Calculated properties

Tl₃NbS₄ (#217), (110) surface plane by HSE06, with the vacuum from r²SCAN+rVV10 → IP (HSE06, most stable facet) 5.80 eV, electron affinity (EA) from the HSE06 hybrid functional 2.67 eV